DFT results

In the lab, unstrained GaAs (cubic, F-43m) shows a band gap of 1.42 eV (direct).
Q: What does PBE+SOC give for zinc-blende GaAs (F-43m) (+4.5% biaxial strain in the (001) plane) (remark: doubtful: so small a gap may close between the k-points)?
A: The theoretical band gap is 0.0 eV.

Task: estimate the r2SCAN result for Ga2BAs3 (No. 119).
Answer: theoretical band gap 0.8 eV